Computed values

Compound & Theory & Zr-C distance (new bond, first product) [Å] & First-product Mayer bond order for the newly created Zr–C bond & Partial atomic charge (Hirshfeld) on Zr in product 1 [e] & Length of the newly formed Al–Cl bond in the second product [Å] & Mayer bond order between the newly bonded Al and Cl atoms in the second product & Hirshfeld partial charge q(Al) in the second product [e] \\
\hline
exchange reaction Zr(CH3)Cl3(g) + Al(CH3)3(g) → Zr(CH3)2Cl2(g) + Al(CH3)2Cl(g) & ωB97X-D3(BJ) & 2.18 & 1.06 & 0.69 & 2.11 & 1.14 & 0.58 \\